With PBE0-D3(BJ)/SMD//B3LYP-D4, we obtain for HF-induced Si-Cl cleavage in Si(SiH3)3-Cl (halogen-etched Si cluster model, aqueous) (microsolvated with 1 extra H2O, 1 mol·L⁻¹ etchant, associative (via adduct)) (remark: this method missed its lab check; no saddle was found, so a constrained structure stands in for it; in ωB97M-V/SMD it lies below a neighboring minimum, so is no barrier from that side) a free energy of the second transition state (Si–Cl bond breaking) relative to the isolated reactants at 25 °C of 49.5 kJ/mol.